Mg4BiAsN6 (Cm, monoclinic) by LAK → electron effective mass m* 0.32 m_e